DFT results

m-hafnia, complex formed by hafnium-site niobium and hafnium-site strontium, charge 0, spin 1/2, about C1 symmetry, nucleus: Hf with 7 O at 2.03 to 2.28 Å, 3.89 Å from the atom with the most spin by PBEsol on HSE06 geometries (remark: this charge is never the stable one; the isotropic part lacks core polarization) -> isotropic hyperfine coupling constant of ¹⁷⁷Hf 2.85 MHz, ¹⁷⁷Hf dipolar HFC A_dip (A∥ = A_iso + 2A_dip) 3.49 MHz